DFT results

With r2SCAN ΔSCF on r2SCAN+rVV10 geometries, we obtain for a surface Ti atom (bonded to 4 O, and to N of the adsorbate; 0.9 Å below the adsorbate-free surface's top heavy atom) beside the adsorbed product of the step Hf(NMe2)3* → Hf(NMe2)2* + NMe2* (earlier: Hf(NMe2)4 dissociates at its bond to NMe2) on pristine anatase TiO2(101) (θ = 0.86 nm⁻²) (remark: its lab check passed, but had no case like this; the product may have lower forms; less sure for a transition metal in a compound) a Ti 2p3/2 BE shift from the substrate line (initial-state part only) of -0.86 eV.